Simulation summary

Q: What does HSE06 give for Ba2BiAlO6 (Fm-3m)?
A: The calculated band gap is 1.19 eV.

Q: What does HSE06 give for monoclinic TlBa2Sr2V3O12 (No. 11)?
A: The calculated band gap is 4.37 eV.

Task: estimate the TASK result for BaGe2O5 (Cmce).
Answer: calculated band gap 3.69 eV

Q: What does HSE06 give for tetragonal Be2Al3BS8 (No. 81)?
A: The calculated band gap is 3.71 eV.

Task: estimate the HSE06 result for tetragonal Cu2HgO2 (No. 92).
Answer: calculated band gap 1.37 eV

In experiments on BeSe (F-43m), the band gap is 4.2 eV.
Q: What does HSE06 give for wurtzite beryllium selenide (No. 186)?
A: The calculated band gap is 4.09 eV.

Q: What does HSE06 give for orthorhombic cobalt oxide hydroxide (No. 62)?
A: The calculated band gap is 4.09 eV.

Task: estimate the HSE06 result for cubic Ra2PbTiO6 (No. 225).
Answer: calculated band gap 2.63 eV

Task: estimate the HSE06 result for orthorhombic Rb5Li8Mg6H8F17 (No. 65).
Answer: calculated band gap 4.24 eV

Task: estimate the HSE06 result for tetragonal chlorine monofluoride (No. 107).
Answer: calculated band gap 4.03 eV

Experimentally, Ga2.25As0.75Se2.25 (alloy, sphalerite, F-43m) has a band gap of 1.7 eV (conductivity and Hall vs temperature).
Task: estimate the r²SCAN+rVV10 result for rhombohedral Ga3AsSe3 (No. 160).
Answer: calculated band gap 1.24 eV

Q: What does HSE06 give for monoclinic SbS2 (No. 14)?
A: The calculated band gap is 1.08 eV.

Task: estimate the r2SCAN result for rutile nickel dioxide (no spin).
Answer: calculated band gap 0.00 eV

Q: What does r2SCAN give for hexagonal ScAl6N7 (No. 173)?
A: The calculated band gap is 4.38 eV.

Q: What does r²SCAN+rVV10 give for Na2SbBr5 (C2)?
A: The calculated band gap is 1.60 eV.

Task: estimate the HSE06 result for rhombohedral LuBiCl6 (No. 148).
Answer: calculated band gap 4.63 eV

Task: estimate the r2SCAN result for Li4Mg2AlSi (P-4m2).
Answer: calculated band gap 0.00 eV

Q: What does r²SCAN+U+rVV10 give for trigonal vanadium(II) fluoride (No. 164)?
A: The calculated band gap is 2.84 eV.

Task: estimate the HSE06 result for monoclinic BaCaZn2O4 (No. 14).
Answer: calculated band gap 3.77 eV

Task: estimate the PBE0 result for TmBO3 (P-62c) (remark: 4f levels left out).
Answer: calculated band gap 6.59 eV

Task: estimate the HSE06 result for YAgO2 (P2/c).
Answer: calculated band gap 3.03 eV

Q: What does r2SCAN give for Hf8C3N4 (C2/m)?
A: The calculated band gap is 0.00 eV.

Task: estimate the r²SCAN+U result for orthorhombic FeSn2SbO8 (No. 71).
Answer: calculated band gap 1.95 eV

Q: What does HSE06 give for monoclinic ordered Mg0.25Hg0.75As4 (No. 4)?
A: The calculated band gap is 0.97 eV.

Q: What does HSE06+D3 give for HfSnSe4 (P-3m1)?
A: The calculated band gap is 0.86 eV.

Task: estimate the HSE06 result for cubic lithium auride (No. 216).
Answer: calculated band gap 1.67 eV

Task: estimate the PBEsol result for hexagonal La2Y (No. 193).
Answer: calculated band gap 0.00 eV

Q: What does DD-RSH-CAM with spin-orbit coupling give for monoclinic Bi2HgO4 (No. 12)?
A: The calculated band gap is 3.41 eV.

Q: What does HSE06 give for rhombohedral In6IrO12 (No. 148)?
A: The calculated band gap is 1.88 eV.

Task: estimate the DD-r²SCANH result for triclinic KN3H (No. 1).
Answer: calculated band gap 6.95 eV

Q: What does HSE06 give for triclinic CuPt2TiO7 (No. 2)?
A: The calculated band gap is 2.50 eV.

Q: What does HSE06 give for orthorhombic Ca2GeS4 (No. 62)?
A: The calculated band gap is 3.71 eV.